Computed values

trigonal Nb2ZrHf3N6 (#156), under biaxial strain of +2.4% in the (0001) plane, other dimensions fixed | DFT (r2SCAN) (remark: doubtful) | energy relative to the unstrained cell 25.34 meV/atom
rhombohedral GaZnYO4 (#160), -0.8% biaxial strain parallel to (10-10) | DFT (PBE) | energy relative to the unstrained cell 1.068 meV/atom | mean in-plane stress, positive in tension -1.730 GPa
orthorhombic V3HfO8 (#47), +1.5% biaxial strain parallel to (001) | MACE-MPA-0 (machine-learned potential) | energy relative to the unstrained cell 7.447 meV/atom | mean in-plane stress, positive in tension 7.024 GPa
AlCuI4, ultrathin sheet, both in-plane lattice constants changed by -0.5% | MACE-MPA-0 (machine-learned potential) | energy relative to the unstrained cell 0.309 meV/atom | mean in-plane stress, positive in tension -0.212 N/m
orthorhombic ordered PdGe0.5Si0.5 (#26), uniaxial [001] strain of +2%, laterally clamped | MACE-MPA-0 (machine-learned potential) | energy relative to the unstrained cell 3.757 meV/atom | uniaxial stress, positive in tension 3.755 GPa
cinnabar-type HgSe, +1% biaxial strain parallel to (0001) | SevenNet-l3i5+D3(BJ) (machine-learned potential) | energy relative to the unstrained cell 0.533 meV/atom | mean in-plane stress, positive in tension 0.320 GPa
cubic TiHfSr2O6 (#225), under biaxial strain of +2.4% in the (001) plane, other dimensions fixed | PET-MAD-S 1.6 (machine-learned potential) | energy relative to the unstrained cell 18.52 meV/atom | mean in-plane stress, positive in tension 9.022 GPa
orthorhombic TiHfLaKO6 (#25), +2.4% biaxial strain parallel to (100) | MACE-MPA-0 (machine-learned potential) | energy relative to the unstrained cell 10.54 meV/atom | mean in-plane stress, positive in tension 4.812 GPa
monoclinic Ga5InAs3Sb3 (#8), sheared by +6.75% between the [100] and [010] axes | DFT (PBEsol) | energy relative to the unstrained cell 10.28 meV/atom | shear stress 1.838 GPa
monoclinic TiWTaN3 (#8), uniaxial [010] strain of +1%, laterally clamped | DFT (PBE) | energy relative to the unstrained cell 1.713 meV/atom | uniaxial stress, positive in tension 6.004 GPa
orthorhombic CuMgPCl (#25), +1.5% strain applied along the [100] axis | SevenNet-0 (machine-learned potential) | energy relative to the unstrained cell 0.300 meV/atom | uniaxial stress, positive in tension 0.280 GPa
SnGeTe2 (C2/m), -0.75% biaxial strain in the (100) plane | DFT (PBE) | energy relative to the unstrained cell 0.663 meV/atom | mean in-plane stress, positive in tension -0.481 GPa
TiMo3S4Se4 (Pmm2), +2% biaxial strain in the (010) plane | DFT (LDA) | energy relative to the unstrained cell 10.41 meV/atom | mean in-plane stress, positive in tension 4.520 GPa
A15 V3As (#223), under biaxial strain of +1.5% in the (110) plane, other dimensions fixed | PET-OMat-S (machine-learned potential) | energy relative to the unstrained cell 7.099 meV/atom | mean in-plane stress, positive in tension 5.602 GPa
hexagonal Hf3P2S3 (#189), +1% biaxial strain parallel to (0001) | MACE-MPA-0 (machine-learned potential) | energy relative to the unstrained cell 3.202 meV/atom | mean in-plane stress, positive in tension 2.651 GPa
orthorhombic CaLi4B2O6 (#58), +3% biaxial strain parallel to (100) | DFT (PBE) | energy relative to the unstrained cell 6.301 meV/atom | mean in-plane stress, positive in tension 3.546 GPa
tetragonal MoW2Ta2 (#107), under biaxial strain of +3% in the (001) plane, other dimensions fixed | EAM (force field) | energy relative to the unstrained cell 47.49 meV/atom | mean in-plane stress, positive in tension 14.27 GPa
orthorhombic TiW2ZrSi4 (#25), under biaxial strain of +1% in the (100) plane, other dimensions fixed | SevenNet-0 (machine-learned potential) | energy relative to the unstrained cell 4.766 meV/atom | mean in-plane stress, positive in tension 4.557 GPa
rhombohedral Hg2Cd3S3Se2 (#160), -1% biaxial strain parallel to (0001) | DFT (PBE) | energy relative to the unstrained cell 1.480 meV/atom | mean in-plane stress, positive in tension -0.858 GPa
MnCo6Pt (P4/mmm), -0.75% biaxial strain in the (100) plane | MACE-MPA-0 (machine-learned potential) | energy relative to the unstrained cell 1.013 meV/atom | mean in-plane stress, positive in tension -1.867 GPa
tetragonal RuSrO3 (#140), +2% strain applied along the [110] axis | CHGNet 0.3.0 (machine-learned potential) | energy relative to the unstrained cell 2.193 meV/atom | uniaxial stress, positive in tension 2.771 GPa
tetragonal AgCsO (#139), -1% biaxial strain parallel to (001) | PET-MAD-S 1.6 (machine-learned potential) | energy relative to the unstrained cell 0.770 meV/atom | mean in-plane stress, positive in tension -0.466 GPa
cubic ordered Ti0.5Hf0.5O2 (#216), under biaxial strain of +1% in the (001) plane, other dimensions fixed | PBEsol+D3(BJ)+SOC | energy relative to the unstrained cell 3.160 meV/atom | mean in-plane stress, positive in tension 1.852 GPa
Ti4CN3 (R-3m), -3% biaxial strain in the (0001) plane | GFN1-xTB (tight binding) | energy relative to the unstrained cell 23.17 meV/atom | mean in-plane stress, positive in tension -14.12 GPa
Pb2NbTiO6 (P4/mmm), +1.2% biaxial strain in the (110) plane | PET-OMat-S (machine-learned potential) | energy relative to the unstrained cell 3.111 meV/atom | mean in-plane stress, positive in tension 3.124 GPa
Ba2CaTi3O9 (P4/mmm), +1.5% biaxial strain in the (001) plane, other dimensions held | DFT (PBE) | energy relative to the unstrained cell 6.524 meV/atom | mean in-plane stress, positive in tension 5.485 GPa
HfWO5 (Pmn21), -1% uniaxial strain along [100] | DFT (PBEsol) | energy relative to the unstrained cell 1.203 meV/atom | uniaxial stress, positive in tension -2.570 GPa
orthorhombic ordered Sn0.5Si0.5O2 (#65), under biaxial strain of +1.5% in the (001) plane, other dimensions fixed | DFT (PBE) | energy relative to the unstrained cell 5.969 meV/atom | mean in-plane stress, positive in tension 6.480 GPa
GeSi2C2Sn (Imm2), +1.5% biaxial strain in the (010) plane | DFT (r2SCAN) (remark: doubtful) | energy relative to the unstrained cell 5.654 meV/atom
WMoS4, sheet, +0.5% biaxial strain in its plane | DFT (LDA) | energy relative to the unstrained cell 0.725 meV/atom | mean in-plane stress, positive in tension 0.912 N/m
PdNiGe2 (P21/m), -1.5% uniaxial strain along [010] | DFT (PBEsol) (remark: doubtful) | energy relative to the unstrained cell 1.079 meV/atom
triclinic Sn2Si4CGe5 (#1), sheared by +4.5% between the [001] and [010] axes | DFT (r2SCAN) | energy relative to the unstrained cell 7.643 meV/atom | shear stress 2.570 GPa